DFT results

## VTiTa3C5 (I4mm)
MACE-MPA-0 (machine-learned potential) results
lowest optical-branch frequency at the BZ center (negative for an imaginary mode): 91.14 1/cm

## SnTiSr2O6 (P4/mmm)
HSE06 results
computed energy gap: 3.40 eV